Computed values

Calculations on PbPd6Sb (C2/m) (C2/m site ordering) with MACE-MPA-0 (machine-learned potential) yield a transverse wave speed cT in a polycrystalline solid of 1.846 km s⁻¹ and a θD from elastic constants of 239.9 K.
Calculations on In2GaAlP4 (R3m) with PBEsol yield an electron effective mass of 0.11 m0.
With AM05, we obtain for CaSO (Imm2) a reciprocal of the direction-averaged inverse hole effective mass of 1.205 m0.
Calculations on HgPbSe2 (C2/m) with r2SCAN yield a cell volume per atom of 26.5 Å³ per atom.